| crystal | system | functional | remark | free-surface segregation energy from a substitutional site in bulk NiAl (negative if bound) (solute on the NiAl fracture surface) [eV] |
|---|---|---|---|---|
| Al-site Mo at the coincidence interface of NiAl(110) on O-terminated α-quartz SiO2(0001) | one impurity atom per 1.74 nm², near-coincidence match of 15:8 surface cells, in-plane rotation 30°, misfit accommodated by straining SiO2 2.9% and 0.8% | r²SCAN | not checked against measurements; an idealized interface, with no sites tried inside the SiO2; the partner has distorted; the conductor would break within itself first; the fracture surfaces are metastable; the bare oxygen-rich face may have a lower form | -0.70 |